First-principles data

compound, symmetry, functional, long-time d-shell moment in the paramagnet (maximum over sites) [Bohr magnetons], maximum equal-time d-shell moment [Bohr magnetons], quasiparticle mass enhancement
tetragonal WRu2Ni, "P4/mmm, #123", PBEsol+DMFT, 0.088, 1.527, 1.214